{"compound": "Sc₅Bi₃S", "space_group": "P6₃/mcm, #193", "method": "LDA", "density of states within about 0.4 eV of the Fermi level [states/eV per atom]": 0.822}
{"compound": "MoP₂", "space_group": "Cmc2₁, #36", "system": "Sb_Mo, substitution level 1/12", "method": "PBEsol", "density of states within about 0.4 eV of the Fermi level [states/eV per atom]": 0.257}
{"compound": "MgMoPd₆", "space_group": "P4/mmm, #123", "system": "V_Mg⁰, supercell of 32 atoms", "method": "r2SCAN+SOC", "density of states within about 0.4 eV of the Fermi level [states/eV per atom]": 0.645}
{"compound": "CaPd3V4O12", "space_group": "Im-3", "method": "SCAN+rVV10", "density of states within about 0.4 eV of the Fermi level [states/eV per atom]": 0.421, "spin polarisation near the Fermi level [%]": 79.65, "largest spin moment on one atom [μB]": 1.083}
{"compound": "Ca3PdIn3Ge2", "space_group": "P31m", "system": "Al substituting for Ge, 1 in 6", "method": "PBEsol", "density of states within about 0.4 eV of the Fermi level [states/eV per atom]": 0.395}
{"compound": "Ta₂W₅", "space_group": "C2/m, #12", "method": "BEEF-vdW", "density of states within about 0.4 eV of the Fermi level [states/eV per atom]": 0.435}
{"compound": "Mn4FeGe3", "space_group": "P-31m", "system": "neutral Fe vacancy, 32-atom cell", "method": "HSE06", "density of states within about 0.4 eV of the Fermi level [states/eV per atom]": 0.310, "spin polarisation near the Fermi level [%]": -25.73, "net spin moment of the cell [μB]": 63.76, "largest spin moment on one atom [μB]": 3.841}
{"compound": "TaW₃Se₆Te₂", "space_group": "P3m1, #156", "system": "Sb_Te (next to 3 Ta), substitution level 1/6", "method": "LDA", "density of states within about 0.4 eV of the Fermi level [states/eV per atom]": 0.241}
{"compound": "Ti₇As₂S₂", "space_group": "Imm2, #44", "method": "r2SCAN+rVV10", "density of states within about 0.4 eV of the Fermi level [states/eV per atom]": 0.610}
{"compound": "Rh₇Sn", "space_group": "Fm-3m, #225", "system": "In_Sn, substitution level 1/4", "method": "r²SCAN", "density of states within about 0.4 eV of the Fermi level [states/eV per atom]": 1.042}
{"compound": "TaSi₂", "space_group": "P3₁12, #151", "system": "Cr_Ta, substitution level 1/9", "method": "r²SCAN", "density of states within about 0.4 eV of the Fermi level [states/eV per atom]": 0.295}
{"compound": "Sc₄Ir₂PdZn", "space_group": "R-3m, #166", "method": "HSE06", "density of states within about 0.4 eV of the Fermi level [states/eV per atom]": 0.411}
{"compound": "Sr2AuZn3", "space_group": "Fmmm", "system": "neutral Au interstitial, 36-atom cell", "method": "r2SCAN+SOC", "density of states within about 0.4 eV of the Fermi level [states/eV per atom]": 0.580}
{"compound": "Ga3N2As", "space_group": "P3m1", "method": "PBEsol", "density of states within about 0.4 eV of the Fermi level [states/eV per atom]": 0.146}
{"compound": "Sc₂Hf₃N₄", "space_group": "P-3m1, #164", "method": "HSE06", "density of states within about 0.4 eV of the Fermi level [states/eV per atom]": 0.224}
{"compound": "2H-TaSe₂", "method": "r2SCAN+rVV10", "density of states within about 0.4 eV of the Fermi level [states/eV per atom]": 0.628}
{"compound": "Sc₈P₃S₄", "space_group": "C2/m, #12", "system": "V_S⁰ (site 3 of 3), supercell of 30 atoms", "method": "r2SCAN+rVV10", "density of states within about 0.4 eV of the Fermi level [states/eV per atom]": 0.444}
{"compound": "Ta₃W₂", "space_group": "I4/mmm, #139", "system": "V_Ta⁰ (8-fold site), supercell of 25 atoms", "method": "HSE06", "density of states within about 0.4 eV of the Fermi level [states/eV per atom]": 0.773}
{"compound": "Ni₄Cu₃In₃", "space_group": "P-3m1, #164", "method": "PBEsol", "density of states within about 0.4 eV of the Fermi level [states/eV per atom]": 0.568}
{"compound": "CrHfCN", "space_group": "P4/mmm", "system": "W substituting for Hf, 1 in 8", "method": "HSE06", "density of states within about 0.4 eV of the Fermi level [states/eV per atom]": 0.207, "net spin moment of the cell [μB]": 0.000, "largest spin moment on one atom [μB]": 2.723}
{"compound": "Mg₉AlPd₄Cu₂", "space_group": "P1, #1", "system": "closely spaced impurity pair", "method": "HSE06", "density of states within about 0.4 eV of the Fermi level [states/eV per atom]": 0.283}
{"compound": "Pd₅Se₄", "space_group": "P2₁/c, #14", "method": "PBEsol", "density of states within about 0.4 eV of the Fermi level [states/eV per atom]": 0.433, "shear modulus (Hill average) [GPa]": 28.94, "Young's modulus (Hill average) [GPa]": 80.44, "Poisson's ratio (Hill average)": 0.390, "longitudinal speed of sound in a polycrystal [km/s]": 4.321, "transverse speed of sound in a polycrystal [km/s]": 1.837}
{"compound": "Sc₄AsSb₂Bi", "space_group": "P2/m, #10", "method": "HSE06", "density of states within about 0.4 eV of the Fermi level [states/eV per atom]": 0.122}
{"compound": "L12 Ni₃Fe", "space_group": "Pm-3m, #221", "system": "vanadium on the Ni site, substitution level 1/24", "method": "PBEsol", "remark": "doubtful", "density of states within about 0.4 eV of the Fermi level [states/eV per atom]": 0.903, "spin polarisation near the Fermi level [%]": -53.81, "net spin moment of the cell [μB]": 34.62, "largest spin moment on one atom [μB]": 2.853}